First-principles data

Compound	Symmetry	Case	Method	Remark	Result
SnPtMo2S8	P-6m2	-	MACE-MPA-0 (machine-learned potential)	doubtful: it includes the strain energy of another functional's geometry	formation enthalpy -0.35 eV atom⁻¹
LiH2I	P21/m	-	HSE06+D3	doubtful	lowest zone-center optical phonon frequency (negative if imaginary) -115.9 cm⁻¹
HfNbNi	Ima2	-	GGA-PBEsol	-	lowest zone-center optical phonon frequency (negative if imaginary) 101.4 cm⁻¹; electron-phonon coupling constant λ 0.602; electron mean free path at 300 K 2.354 nm
LiCa2Mg3Au6	Cmmm	-	r²SCAN	doubtful: the cell and its end members may not have kept one structure	ΔH_mix relative to CaMgAu2 (P4/mmm) and LiMgAu2 (P4/mmm) 17.02 meV/atom
Hf2CrIn	P4/mmm	+1.6% uniaxial strain along [100]	r²SCAN	-	density of electronic states g(E) within roughly 0.2 eV on either side of the Fermi level 0.608 states/eV per atom; average Fermi velocity 3.377 10⁵ m/s; strain energy per atom 2.227 meV/atom; σ (uniaxial, tension positive) 2.201 GPa
LiLaSn2O6	R3	-	HSE	-	calculated E_g^dir 4.248 eV
Mg2AgPd2Sn	C2/m	-	GGA-PBEsol	-	a 7.874 Å; lattice parameter b 4.554 Å; lattice parameter c 5.625 Å; theoretical density 8.036 g/cm^3; average nearest-neighbor distance ⟨d_NN⟩ 2.783 Å; mean Pd–neighbor distance (8 nearest neighbors) 2.792 Å
TaSnSSe3	P3m1	-	r2SCAN+D3(BJ)-ATM	-	formation enthalpy -0.69 eV atom⁻¹
PbBrI	R-3m	P = 1 GPa	HISS	-	calculated E_g^dir 3.011 eV
TiTa2Mo3	Cmm2	-	HSE12s	-	calculated E_gap 0.00 eV
SbSO	I4/mmm	+2% [110] uniaxial strain	PET-MAD-S 1.6 (machine-learned potential)	without LO-TO splitting	highest optical phonon frequency at Γ 529 cm⁻¹
CuIr2Sn2	C2/m	-	SevenNet-l3i5 (machine-learned potential)	-	maximum phonon frequency at Γ (simulation cell) 188.5 cm⁻¹
CdAlGaSe3Te	P1	under biaxial strain of +3% in the (100) plane, other dimensions fixed	r2SCAN+SOC	-	strain energy per atom 13.19 meV/atom; average in-plane stress (tensile positive) 2.364 GPa
ScTiW4	F-43m	-	LDA (VWN)	-	density of electronic states g(E) within roughly 0.2 eV on either side of the Fermi level 0.745 states/eV per atom
KCdSb	P63/mmc	-	PET-OMat-S (machine-learned potential)	-	bulk modulus 20 GPa
Zr3Ga	Pm-3m	on the lattice of Zr3Sn	SCAN+rVV10	-	density of electronic states g(E) within roughly 0.2 eV on either side of the Fermi level 0.792 states/eV per atom; average Fermi velocity 3.389 10⁵ m/s